Q: What does PBEsol on r²SCAN geometries give for dissolved Mo in dititanium nitride (P42/mnm) (rich limits set by the pure elements or spontaneous vacancies, ignoring other compounds) (remark: the same calculation in r2SCAN missed its lab check)?
A: The equilibrium Ea for Ti-vacancy-assisted diffusion from the ground-state site, Ti-rich is 7.11 eV and the activation energy for Ti-vacancy-mediated diffusion at equilibrium under N-rich conditions, referenced to the most stable site is 4.90 eV.